{"formula": "Si", "case": "V_Si-Oᵢ pair, charge -1, spin 1/2, about C2v symmetry, nucleus: Si with 4 Si at 2.36 to 2.37 Å, 3.97 Å from the atom with the most spin, mean of 2 alike", "xc": "DD-PBE0 on HSE06 geometries", "∫(ρ↑ − ρ↓) dV over the atom's Voronoi cell [electrons]": 0.025}
{"formula": "4H-SiC", "sg": "P6₃mc", "case": "N_C-O_C pair, 4H polytype, charge 0, spin 1/2, on the hexagonal site of C and the quasi-cubic site of C, about Cs symmetry, nucleus: Si with 2 C at 1.87 Å and 1 Si at 2.47 Å, with the most spin", "xc": "DD-PBE0 on HSE06 geometries", "remark": "this charge is never the stable one", "∫(ρ↑ − ρ↓) dV over the atom's Voronoi cell [electrons]": 0.456}